Calculated properties

HSE06 gives trigonal S<sub>3</sub>Se<sub>2</sub>TeZn<sub>6</sub> (space group P31m) a calculated band gap of 2.25 eV. PBEsol gives rhombohedral Au<sub>2</sub>InPdSn<sub>2</sub> (space group R3m) a ρλ along the c-axis of 13.67 10⁻¹⁶ Ω m². HSE12 gives orthorhombic Ba<sub>6</sub>Ca<sub>3</sub>MgSr<sub>2</sub> (space group Imm2) (+0.75% uniaxial strain parallel to [100]) a calculated band gap of 0.00 eV. HSE06 gives ScYAuAg (space group F-43m) (remark: doubtful: it includes the strain energy of another functional's geometry) a formation enthalpy of -0.59 eV/atom.